Crystal	System	Theory	Remark	Log10 of the uptake rate on Mo(110) over that on bare Al2O3 (250 °C)	Log10 of the uptake rate on Mo(110) over that on bare Al2O3 (400 °C)	Log10 of the uptake rate on Mo(110) over that on bare Al2O3 (550 °C)
bare Mo(110) versus bare amorphous Al2O3	initial uptake of MoCl5 after the inhibitor aniline (100 Pa; a layer with a one-molecule gap in each cell wherever it stays), partial pressure of the precursor: 10 Pa	transition-state theory on r²SCAN+rVV10 (no better than guessing on published processes)	this method missed its lab check on sticking probabilities; first steps on ideal surfaces, not a film's selectivity; one patch of a glass that a learned potential made; this approach missed its lab check on selectivity; uptake on Mo(110) may be too high; uptake on bare Al2O3 may be too high	0.0	0.0	0.0